DFT results

At the r2SCAN meta-GGA level, GaAl3PAs3 (space group Cm) (-1.5% biaxial strain in the (010) plane) shows a frequency of the lowest Γ-point optical mode (negative values denote imaginary frequencies) of 73.09 cm^-1, an ε_∞ (isotropic average) of 8.562 and a n_∞ (orientational average) of 2.926.